Computed values

1. Ti5CSb3 [P63/mcm]: DFT (r2SCAN) minimum Ti–C interatomic distance 2.18 Å, Ti–Ti nearest-neighbor distance 2.75 Å, minimum Ti–Sb interatomic distance 2.78 Å
2. CaLa2CoBi [P4/mmm]: r2SCAN+rVV10 minimum La–Co interatomic distance 2.54 Å, minimum Ca–Co interatomic distance 2.78 Å, minimum Ca–Bi interatomic distance 3.59 Å
3. NaZnHSe [R-3m]: DFT (r2SCAN) minimum Zn–H interatomic distance 1.61 Å, minimum Na–H interatomic distance 2.44 Å, minimum Zn–Se interatomic distance 2.48 Å, minimum Na–Se interatomic distance 3.01 Å
4. CdGeI4 [C2/m]: r2SCAN+rVV10 minimum Cd–I interatomic distance 2.99 Å, minimum Ge–I interatomic distance 3.00 Å
5. LaCe2UO8 [Pmmm]: r2SCAN+U minimum U–O interatomic distance 2.19 Å, minimum Ce–O interatomic distance 2.30 Å, minimum La–O interatomic distance 2.46 Å
6. Cu3Si [P63/mmc]: DFT (r2SCAN) minimum Cu–Si interatomic distance 2.52 Å
7. C6H3KN8O9 [P-1]: r2SCAN+rVV10 minimum K–O interatomic distance 2.80 Å
8. Rb4La3AcSe8 [R-3m]: r2SCAN+rVV10 minimum La–Se interatomic distance 3.04 Å, minimum Ac–Se interatomic distance 3.10 Å, minimum Rb–Se interatomic distance 3.43 Å
9. CsNaN4 [I41/amd]: DFT (r2SCAN) N–N nearest-neighbor distance 1.17 Å, minimum Na–N interatomic distance 2.51 Å, minimum Cs–N interatomic distance 3.14 Å
10. Rb4Pr3NpS8 [R-3m]: r2SCAN+rVV10 minimum Np–S interatomic distance 2.85 Å, minimum Pr–S interatomic distance 2.88 Å, minimum Rb–S interatomic distance 3.33 Å
11. Ca3In2Ga4 [C2/m]: DFT (r2SCAN) Ga–Ga nearest-neighbor distance 2.56 Å, minimum In–Ga interatomic distance 2.70 Å, minimum Ca–Ga interatomic distance 3.02 Å
12. CaYAgAl [F-43m]: DFT (r2SCAN) minimum Ca–Ag interatomic distance 3.17 Å, minimum Ca–Al interatomic distance 3.17 Å, minimum Y–Ag interatomic distance 3.17 Å
13. KF·4H2O [P21/c]: r2SCAN+rVV10 minimum O–H interatomic distance 0.97 Å, minimum H–F interatomic distance 1.70 Å, minimum K–O interatomic distance 2.74 Å
14. NbNiPd [Cmcm]: DFT (r2SCAN) minimum Nb–Ni interatomic distance 2.57 Å, minimum Ni–Pd interatomic distance 2.69 Å
15. HfTi4Ta [C2/m]: DFT (r2SCAN) Ti–Ti nearest-neighbor distance 2.75 Å, minimum Ti–Ta interatomic distance 2.81 Å, minimum Hf–Ti interatomic distance 2.96 Å
16. Sr2YbPaO6 [R-3m]: DFT (r2SCAN) minimum Pa–O interatomic distance 2.16 Å, minimum Yb–O interatomic distance 2.18 Å, minimum Sr–O interatomic distance 2.69 Å
17. RbIrPoO6 [P312]: DFT (r2SCAN) minimum Ir–O interatomic distance 1.93 Å, minimum Po–O interatomic distance 2.14 Å, minimum Rb–O interatomic distance 2.89 Å
18. CaIn2GaSn [Cmcm]: DFT (r2SCAN) In–In nearest-neighbor distance 2.95 Å, minimum In–Sn interatomic distance 3.14 Å, minimum Ca–Ga interatomic distance 3.20 Å
19. NpOsPN [P4/nmm]: DFT (r2SCAN) minimum Np–N interatomic distance 2.27 Å, minimum Os–P interatomic distance 2.32 Å
20. YPdSi2 [Cmcm]: DFT (r2SCAN) minimum Pd–Si interatomic distance 2.38 Å, Si–Si nearest-neighbor distance 2.38 Å, minimum Y–Si interatomic distance 3.08 Å
21. CaCuP [P-6m2]: DFT (r2SCAN) minimum Cu–P interatomic distance 2.29 Å, minimum Ca–Cu interatomic distance 3.07 Å
22. LaAu2Ga2 [I4/mmm]: DFT (r2SCAN) Ga–Ga nearest-neighbor distance 2.48 Å, minimum Au–Ga interatomic distance 2.61 Å, minimum La–Au interatomic distance 3.40 Å
23. SrCa5Mg2 [Immm]: DFT (r2SCAN) minimum Ca–Mg interatomic distance 3.52 Å, minimum Sr–Mg interatomic distance 3.97 Å
24. Ba2Pd4In3Bi [P-4m2]: DFT (r2SCAN) minimum Pd–In interatomic distance 2.72 Å, minimum Pd–Bi interatomic distance 2.80 Å, minimum Ba–Pd interatomic distance 3.52 Å
25. SrMg4Ir2 [P42/mnm]: DFT (r2SCAN) minimum Mg–Ir interatomic distance 2.69 Å, minimum Sr–Ir interatomic distance 3.16 Å
26. Eu2TcH6 [Fm-3m]: DFT (r2SCAN) minimum Tc–H interatomic distance 1.78 Å, minimum Eu–H interatomic distance 2.62 Å
27. BiZr4Te3 [Pmmn]: r2SCAN+rVV10 minimum Zr–Te interatomic distance 2.94 Å, minimum Bi–Zr interatomic distance 3.00 Å
28. ScMn3C2 [Amm2]: DFT (r2SCAN) minimum Mn–C interatomic distance 1.95 Å, minimum Sc–C interatomic distance 2.28 Å
29. Cs6AuI2Br3 [C2/m]: r2SCAN+rVV10 minimum Cs–Br interatomic distance 3.59 Å, minimum Cs–Au interatomic distance 3.66 Å, minimum Cs–I interatomic distance 3.77 Å
30. Tl2Cu3PdF12 [C2]: DFT (r2SCAN) minimum Cu–F interatomic distance 1.89 Å, minimum Pd–F interatomic distance 1.93 Å, minimum Tl–F interatomic distance 2.79 Å
31. Li2SrZrO4 [I-42m]: DFT (r2SCAN) minimum Zr–O interatomic distance 1.98 Å, minimum Li–O interatomic distance 2.03 Å, minimum Sr–O interatomic distance 2.50 Å
32. YRh4Bi [F-43m]: DFT (r2SCAN) Rh–Rh nearest-neighbor distance 2.64 Å, minimum Rh–Bi interatomic distance 3.11 Å, minimum Y–Rh interatomic distance 3.11 Å